Calculations on orthorhombic Sb2Se3 in Pnma with LDA yield a calculated band-gap energy of 0.8 eV. In experiments on Sb2Se3 (Pnma), the band gap is 1.15 eV. With LDA, we obtain for the IrPt8 (0 0 1) surface in #139 (thickness t = 7.8 Å) a calculated band-gap energy of 0.0 eV.